DFT results

Q: What does HSE06 give for a (001) film of La3Ag2Al4 (about 8 Å thick (on the ordered crystal's own axes))?
A: The workfunction is 3.42 eV.